First-principles data

PBEsol predicts that FeRhPt4 (Amm2) has a density of states N(E) averaged over approximately EF ± 0.2 eV of 1.240 states/eV per atom, a spin polarization near EF of 17.07 % and a maximum local spin moment of 3.131 μ_B.
r2SCAN-L gives ScZr2Au3Al3 (Amm2, orthorhombic) (under biaxial strain of +2% in the (001) plane, other dimensions fixed) a density of states N(E) averaged over approximately EF ± 0.2 eV of 0.448 states/eV per atom, an elastic strain energy of 12.07 meV per atom and a mean biaxial stress (tension positive) of 5.258 GPa.
mTASK predicts that CuAl8 (I4/mmm, tetragonal) (biaxially strained by +2% in the (001) plane) has a density of states N(E) averaged over approximately EF ± 0.2 eV of 0.279 states/eV per atom.
vdW-DF-C09 predicts that trigonal barium disilicide (under uniaxial strain of -1.6% in the [11-20] direction) has a density of states N(E) averaged over approximately EF ± 0.2 eV of 0.321 states/eV per atom, a Fermi-surface average of vF of 5.853 10⁵ m/s, an elastic strain energy of 1.690 meV per atom and a stress along the uniaxial loading direction (positive for tension) of -1.433 GPa.